First-principles data

BaCa2PbO (P4/mmm) by PBEsol → K0 48 GPa
InGaTe5 (I-4) by PBEsol → directional harmonic mean hole mass ⟨1/mh*⟩⁻¹ 0.294 m₀, Voigt–Reuss–Hill shear modulus 17.05 GPa, VRH Young's modulus 40.21 GPa, highest Γ-point phonon frequency of the simulation cell 207.6 cm⁻¹, enthalpy of mixing ΔH_mix from the I4/m end members Ga2Te5 and In2Te5 4.784 meV per atom, Poisson's ratio (Voigt–Reuss–Hill average) 0.179
CaNi2Si2(100) surface (No. 139), 5.9 Å slab by MACE-MPA-0 (machine-learned potential) → surface energy per unit area 1.27 J/m^2
HfSnO4(100) surface (No. 65), 10.2 Å slab by PBEsol → theoretical minimum direct energy gap 1.254 eV
Na4SnS4 (P-421c), (001) surface, 6.9 Å film by r2SCAN (remark: doubtful: it includes the strain energy of another functional's geometry) → surface energy per unit area 0.43 J/m^2
Pb2Si3C5 (No. 5) by PBE → directional harmonic mean hole mass ⟨1/mh*⟩⁻¹ 0.534 m₀, Voigt–Reuss–Hill shear modulus 119.9 GPa, VRH Young's modulus 286.2 GPa
Hg7SeSTe5 (No. 8) by PBE (remark: doubtful: it includes the strain energy of another functional's geometry) → enthalpy of mixing ΔH_mix from the Cm end members Hg7S2Te5 and Hg7Se2Te5 0.101 meV per atom
SrBiO2I (Cmcm), (100) surface, 11.7 Å film by r²SCAN+D3(BJ) → EA 4.20 eV